We ran r2SCAN on a Zn atom (bonded to 4 O; 3.80 Å from the defect) at an O vacancy holding two H (charge 0; as two H on metals; the missing O was bonded to 2 In and 1 Ga; nearest metals Ga at 1.7 Å, In at 2.0 Å, In at 2.4 Å, Ga at 3.3 Å and Zn at 3.8 Å) in a-InGaZnO4 at a low density of 4.75 g/cm³ (remark: such values missed their lab check; a learned potential made the glass) and found that its zinc-67 quadrupolar coupling C_Q is -26.8 MHz and its electric field gradient asymmetry parameter is 0.78.